{"compound": "Ti2WO6", "space_group": "C2/m", "method": "r2SCAN+U", "G-modulus [GPa]": 117, "modulus of elasticity in tension [GPa]": 301, "Poisson's ratio σ": 0.29, "crystal density [g/cm^3]": 6.49, "bulk modulus −V(∂P/∂V) [GPa]": 230, "elastic anisotropy index Aᵁ": 0.55}
{"compound": "ScCuAu2", "space_group": "Pmmn", "method": "r2SCAN", "G-modulus [GPa]": 37.3, "modulus of elasticity in tension [GPa]": 102, "Poisson's ratio σ": 0.37, "crystal density [g/cm^3]": 12.5, "bulk modulus −V(∂P/∂V) [GPa]": 129, "elastic anisotropy index Aᵁ": 0.35}
{"compound": "β′-MoO3", "space_group": "P21/c", "method": "r2SCAN", "G-modulus [GPa]": 42.2, "modulus of elasticity in tension [GPa]": 89.5, "Poisson's ratio σ": 0.06, "crystal density [g/cm^3]": 4.46, "bulk modulus −V(∂P/∂V) [GPa]": 30.5, "elastic anisotropy index Aᵁ": 0.91, "expt.": "MoO3 (rhombic, Pnma): density = 4.7 g/cm³"}
{"compound": "Nb2BAs", "space_group": "P63/mmc, #194", "method": "r2SCAN", "G-modulus [GPa]": 129, "modulus of elasticity in tension [GPa]": 319, "Poisson's ratio σ": 0.23, "crystal density [g/cm^3]": 7.57, "bulk modulus −V(∂P/∂V) [GPa]": 198, "elastic anisotropy index Aᵁ": 0.54}